Compound & Case & Functional & Remark & Transition level above valence band of 4H-SiC (-1/-2) [eV] & Transition level below conduction band of 4H-SiC (-1/-2) [eV] & Transition level above valence band of amorphous SiO2 (-1/-2) [eV] & Transition level below conduction band of amorphous SiO2 (-1/-2) [eV] \\
\hline
Ti on Si's site near the interface of SiO2 on the polar faces of 4H-SiC & 1.3 Å into the 4H-SiC from interface 2, the C face, (000-1), of 4H-SiC against SiO2, at a site bonded to 4 C & HSE06 & one site in one model; a metastable level; includes a wider rearrangement of the stack; its depth differs with its charge & 2.38 & 0.75 & 4.75 & 2.72 \\